First-principles data

According to PET-OMat-S (machine-learned potential), Zr4In2CN (space group P-3m1) has a G_H of 68.31 GPa, an E_Hill of 171.0 GPa, an elastic stiffness coefficient c11 of 211.0 GPa, an elastic stiffness coefficient c12 of 76.36 GPa, an elastic stiffness coefficient c13 of 62.70 GPa and an elastic stiffness coefficient c33 of 209.2 GPa.

At the SevenNet-0 (machine-learned potential) level, Mo2RuIrO8 (space group Cmmm) (remark: doubtful: it relaxed to a cell whose proportions differ from the given one's by over 8%) shows a G_H of 55.45 GPa, an E_Hill of 154.4 GPa, an isotropic Poisson ratio (VRH) of 0.393, a longitudinal sound velocity v_l (polycrystalline) of 6.505 km/s, a shear sound speed (polycrystalline) of 2.737 km/s and a θ_D from the mean sound velocity of 408.7 K.

At the PET-OMat-S (machine-learned potential) level, TiVW2 (space group P2/m) shows a G_H of 52.41 GPa, an E_Hill of 145.0 GPa, an isotropic Poisson ratio (VRH) of 0.383, a longitudinal sound velocity v_l (polycrystalline) of 4.712 km/s, a shear sound speed (polycrystalline) of 2.049 km/s and a θ_D from the mean sound velocity of 276.2 K.

At the MACE-MPA-0 (machine-learned potential) level, Ba2OsGaO6 (space group Fm-3m) (remark: not the ground state) shows a G_H of 63.59 GPa, an E_Hill of 164.6 GPa, an elastic stiffness coefficient c11 of 190.2 GPa, an elastic stiffness coefficient c12 of 104.8 GPa, an elastic stiffness coefficient c44 of 83.04 GPa and an isotropic Poisson ratio (VRH) of 0.294.

According to PBE, Al4P3N (space group Amm2) (remark: doubtful) has a G_H of 46.94 GPa, an E_Hill of 120.5 GPa, an isotropic Poisson ratio (VRH) of 0.284, a hardness (Vickers, empirical estimate) of 7.088 GPa, a longitudinal sound velocity v_l (polycrystalline) of 7.894 km/s and a shear sound speed (polycrystalline) of 4.337 km/s.

According to MACE-MPA-0 (machine-learned potential), TiGeSi2O8 (space group Imm2) has a G_H of 152.5 GPa, an E_Hill of 377.3 GPa, an isotropic Poisson ratio (VRH) of 0.237, a longitudinal sound velocity v_l (polycrystalline) of 9.770 km/s, a shear sound speed (polycrystalline) of 5.735 km/s and a θ_D from the mean sound velocity of 906.8 K.

At the PBE+D3(BJ) level, BiSbTe3 (space group R3m) shows a G_H of 24.74 GPa, an E_Hill of 61.28 GPa, an elastic stiffness coefficient c11 of 78.30 GPa, an elastic stiffness coefficient c12 of 18.38 GPa, an elastic stiffness coefficient c13 of 27.64 GPa and an elastic stiffness coefficient c33 of 51.06 GPa.

According to PET-OMat-S (machine-learned potential), Ta2NbWO8 (space group C2/m) has a G_H of 76.52 GPa, an E_Hill of 203.4 GPa, an isotropic Poisson ratio (VRH) of 0.329, a longitudinal sound velocity v_l (polycrystalline) of 5.913 km/s, a shear sound speed (polycrystalline) of 2.984 km/s and a θ_D from the mean sound velocity of 431.0 K.

According to PET-OMat-S (machine-learned potential), ordered Si0.5Ge0.5 (space group P-6m2) has a G_H of 51.68 GPa, an E_Hill of 125.4 GPa, an elastic stiffness coefficient c11 of 146.2 GPa, an elastic stiffness coefficient c12 of 43.69 GPa, an elastic stiffness coefficient c13 of 27.04 GPa and an elastic stiffness coefficient c33 of 167.5 GPa.

According to PET-MAD-S 1.6 (machine-learned potential), CaBe2N2 (space group P-3m1) has a G_H of 143.5 GPa, an E_Hill of 330.5 GPa, an elastic stiffness coefficient c11 of 307.4 GPa, an elastic stiffness coefficient c12 of 54.88 GPa, an elastic stiffness coefficient c13 of 71.88 GPa and an elastic stiffness coefficient c33 of 433.1 GPa.

According to Tersoff (force field), wurtzite GaAs has a G_H of 39.21 GPa, an E_Hill of 99.87 GPa, an energy difference ΔE with respect to the zincblende phase of 0.00 meV/atom, an isotropic Poisson ratio (VRH) of 0.274, a hardness (Vickers, empirical estimate) of 5.920 GPa and a longitudinal sound velocity v_l (polycrystalline) of 4.864 km/s. In experiments on GaAs (F-43m), the Young's modulus is 119 GPa (single crystal), the Poisson's ratio is 0.24, the microindentation hardness is 721 kgf/mm² and the longitudinal speed of sound is 5.24 km/s. In experiments on GaAs (phase not stated), the shear modulus is 46.6 GPa (isotropic average).

According to LDA, Ba2SbTaO6 (space group Fm-3m) has a G_H of 63.11 GPa, an E_Hill of 166.4 GPa, an elastic stiffness coefficient c11 of 278.9 GPa, an elastic stiffness coefficient c12 of 90.14 GPa and an elastic stiffness coefficient c44 of 47.96 GPa.

According to PET-OMat-S (machine-learned potential), In2AlN2Sb (space group Pm) has a G_H of 22.08 GPa and an E_Hill of 59.69 GPa.

According to SevenNet-0 (machine-learned potential), LaTiFe4Si4 (space group C2/m) has a G_H of 47.14 GPa and an E_Hill of 128.9 GPa.

According to PBE, TiSiO4 (space group F-43m) has a G_H of 25.79 GPa, an E_Hill of 71.82 GPa, an elastic stiffness coefficient c11 of 133.7 GPa, an elastic stiffness coefficient c12 of 99.78 GPa and an elastic stiffness coefficient c44 of 34.16 GPa.

According to rigid-ion Morse (force field), MgCo4O5 (space group R3m) has a G_H of 32.29 GPa, an E_Hill of 88.85 GPa, an elastic stiffness coefficient c11 of 183.8 GPa, an elastic stiffness coefficient c12 of 94.77 GPa, an elastic stiffness coefficient c13 of 78.84 GPa and an elastic stiffness coefficient c33 of 199.7 GPa.